Calculated properties

When rhombohedral ordered Mg₀.₂₅Cd₀.₇₅Se₀.₂₅Te₀.₇₅ (R3m, No. 160) is calculated with r²SCAN, the hole effective mass (harmonic mean over directions) is 0.275 m0, the isotropic shear modulus μ (Hill approximation) is 14.61 GPa, the VRH Young's modulus is 39.25 GPa, the single-crystal elastic constant C11 is 65.49 GPa and the single-crystal elastic constant C12 is 32.00 GPa. When orthorhombic carbon ditelluride (Pbcn, No. 60) ((001) in-plane biaxial strain of +1.2%) is calculated with rVV10, the hole effective mass (harmonic mean over directions) is 0.415 m0, the strain energy is 0.517 meV atom⁻¹ and the direction-averaged in-plane stress σip (positive for tension) is 0.201 GPa. We ran WC on MgLa2GeO6 (R-3) (-1% biaxial strain in the (0001) plane) (remark: doubtful) and found that its hole effective mass (harmonic mean over directions) is 1.721 m0. When Br3F (Cmc21) (at 2 GPa) is calculated with optPBE-vdW, the hole effective mass (harmonic mean over directions) is 1.810 m0. We ran LDA on orthorhombic CN₆O (Pnma, No. 62) ((001) in-plane biaxial strain of +0.75%) (remark: doubtful) and found that its hole effective mass (harmonic mean over directions) is 3.402 m0. We ran r2SCAN+D3(BJ) on triclinic C₇H₆FN₃O₄S₂ (P1, No. 1) ((001) in-plane biaxial strain of +2.4%, no out-of-plane cell relaxation) (remark: doubtful) and found that its hole effective mass (harmonic mean over directions) is 4.940 m0. We ran LDA on C9H3BCl4F2N2 (P-1) (remark: doubtful) and found that its hole effective mass (harmonic mean over directions) is 2.705 m0. When Pb2SnTiO6 (Fm-3m) (+1.5% biaxial strain in the (001) plane) is calculated with r²SCAN, the hole effective mass (harmonic mean over directions) is 0.530 m0, the strain energy is 5.336 meV atom⁻¹ and the direction-averaged in-plane stress σip (positive for tension) is 4.602 GPa. When beta-Y₂NCl₃ is calculated with r²SCAN, the hole effective mass (harmonic mean over directions) is 2.562 m0. When C6H2Br2N2O (P212121) (at 1 GPa) is calculated with rVV10 (remark: doubtful: two programs disagree under rVV10), the hole effective mass (harmonic mean over directions) is 6.848 m0. We ran HISS+SOC on hexagonal CsRbPdGe₂ (P6̄m2, No. 187) (remark: doubtful) and found that its hole effective mass (harmonic mean over directions) is 0.612 m0. When rhombohedral Ga₂Al₅P₇ (R3m, No. 160) is calculated with r²SCAN, the hole effective mass (harmonic mean over directions) is 0.374 m0. When monoclinic C₈H₄P₂ (P2₁/c, No. 14) is calculated with r²SCAN, the hole effective mass (harmonic mean over directions) is 1.607 m0. We ran PBEsol on trigonal InAl₅As₃P₃ (P3m1, No. 156) (uniaxial strain ∥ [112̄0]: -2.25%, transverse dimensions constant) (remark: doubtful: the gap is so narrow that the bands may be inverted) and found that its hole effective mass (harmonic mean over directions) is 0.280 m0. We ran PBEsol on wurtzite CdSe (P63mc) (+1.2% uniaxial strain along [1-100]) and found that its hole effective mass (harmonic mean over directions) is 0.172 m0, its strain energy is 0.540 meV atom⁻¹ and its uniaxial stress σ (positive in tension) is 0.519 GPa. Measurements on unstrained CdSe (P63mc) find a hole mass of 0.6 m_e. When triclinic Ag₂HgGeSe₂Te₂ (P1, No. 1) is calculated with r²SCAN (remark: doubtful: the gap is so narrow that the bands may be inverted), the hole effective mass (harmonic mean over directions) is 0.504 m0. We ran GLLB-SC on trigonal Pb₅CdSeTe₅ (P3m1, No. 156) ((0001) in-plane biaxial strain of -1.6%) and found that its hole effective mass (harmonic mean over directions) is 0.214 m0. We ran r²SCAN on La2Hf2O5Se2 (I4/mmm) (+0.75% biaxial strain in the (001) plane) and found that its hole effective mass (harmonic mean over directions) is 0.593 m0, its strain energy is 1.319 meV atom⁻¹ and its direction-averaged in-plane stress σip (positive for tension) is 1.621 GPa. When rhombohedral ordered Cd₀.₈Zn₀.₂S (R3m, No. 160) ((0001) in-plane biaxial strain of +2.4%, no out-of-plane cell relaxation) is calculated with r²SCAN, the hole effective mass (harmonic mean over directions) is 0.373 m0, the strain energy is 10.71 meV atom⁻¹ and the direction-averaged in-plane stress σip (positive for tension) is 3.058 GPa. When triclinic SrSbVO₅ (P1̄, No. 2) ((100) in-plane biaxial strain of -3%, no out-of-plane cell relaxation) is calculated with PBEsol, the hole effective mass (harmonic mean over directions) is 1.643 m0, the strain energy is 9.526 meV atom⁻¹ and the direction-averaged in-plane stress σip (positive for tension) is -3.312 GPa. We ran MGGAC on c-trihafnium tetranitride (-2.4% strain applied along the [111] axis) and found that its hole effective mass (harmonic mean over directions) is 0.546 m0. When CsRbLi2Br4 (Imm2) (+3.6% shear strain between [100] and [010]) is calculated with r2SCAN+D3(BJ) (remark: doubtful), the hole effective mass (harmonic mean over directions) is 1.321 m0. When MgHg2Be2Te5 (R3m) is calculated with PBEsol, the hole effective mass (harmonic mean over directions) is 0.202 m0. We ran AM05 on LaAlF6 (Fm-3m) (+1% uniaxial strain along [110]) (remark: doubtful) and found that its hole effective mass (harmonic mean over directions) is 5.491 m0.